First-principles data

In$_2$Pd$_3$SnY$_3$ (Amm2) was studied in r²SCAN, where its ΔE$_f$ equals -0.93 eV per atom. InNi$_3$Se$_2$Sn (R$\bar{3}$m) was studied in r²SCAN, where its intraband plasma frequency equals 3.77 eV, its rms band velocity at the Fermi level equals 4.45 ×10⁵ m/s, its figure of merit ρ$_{0λ}$ equals 16.4 ×10⁻¹⁶ Ω m², its lowest free-carrier plasma energy equals 2.62 eV, its maximum plasma frequency equals 4.22 eV and its ρλ product along the best axis equals 13.2 ×10⁻¹⁶ Ω m². Within r²SCAN, La2ZrPt4Ga3 (P-4m2) is found to have an average interband contribution to Im(ε) in the 800–2500 nm range of 36. Within r²SCAN, HLaPb (Cmcm) is found to have a N(E$_F$) with SOC of 0.26 per eV per atom. Within r²SCAN, PdTi$_5$Zn$_4$ (Pmmm) is found to have a calculated band gap of 0.00 eV. C12H12Dy2N2O16 (P-1) was studied in r2SCAN+rVV10, where its 2p orbital population per N atom (occupied states) equals 3.1, its occupied N 2p band center relative to the valence band maximum equals -4.54 eV, its 1s orbital population per H atom (occupied states) equals 0.5, its occupied H 1s band center relative to the valence band maximum equals -5.36 eV, its 5d orbital population per Dy atom (occupied states) equals 1.2 and its occupied Dy 5d band center relative to the valence band maximum equals -4.26 eV. Within r²SCAN, Ga$_5$LaRh$_2$ (Immm) is found to have a 4s orbital population per Ga atom (occupied states) of 1.1, an occupied Ga 4s band center relative to the Fermi level of -6.68 eV, a 4p orbital population per Ga atom (occupied states) of 2.0 and an occupied Ga 4p band center relative to the Fermi level of -3.51 eV. Gd2MoO6 (I-42m) was studied in r²SCAN, where its C$_{11}$ equals 155 GPa, its C$_{12}$ equals 106 GPa, its C$_{13}$ equals 103 GPa, its C$_{33}$ equals 208 GPa, its C$_{44}$ equals 11.6 GPa and its C$_{66}$ equals 74.7 GPa. Within r²SCAN, Zn7Al6 (R-3m) is found to have a worst-axis ρ$_{0λ}$ of 8.75 ×10⁻¹⁶ Ω m². AgMg$_5$O$_6$ (C2/m) was studied in r²SCAN, where its maximum integrated spin magnetization within an atomic sphere equals 0.43 μ_B. Within r²SCAN, AuAlSn (P4/nmm) is found to have a N(E$_F$) with SOC of 0.30 per eV per atom. BaGaRh$_2$ (R$\bar{3}$m) was studied in r²SCAN, where its V$_{zz}$(Ba) equals -16.8 ×10²¹ V/m², its Ba quadrupolar asymmetry parameter η$_Q$ equals 0.00, its absolute value of eQV_zz/h at the barium nucleus equals 95.9 MHz, its highest pure quadrupole resonance frequency of barium equals 47.9 MHz, its V$_{zz}$(Rh) equals 1.28 ×10²¹ V/m² and its Rh quadrupolar asymmetry parameter η$_Q$ equals 0.00.